{"compound": "C", "space_group": "Fd-3m, No. 227", "system": "C_i at the 30° Shockley partial, Burgers vector 1/6⟨112⟩, line along ⟨110⟩, glide plane (111), core structure: glide set, with its core atoms paired along the line, one defect per 10.1 Å of line", "method": "DFT-r2SCAN", "distance of its best site from the core's centre (charge 0) [Å]": 1.5, "excess Voronoi volume of its best site in the clean core (charge 0) [%]": 6.1}